Q: What does HSE give for the (100) surface of GeSiO4 (space group No. 113) (8.7 Å film)?
A: The computed lowest direct bandgap is 4.684 eV.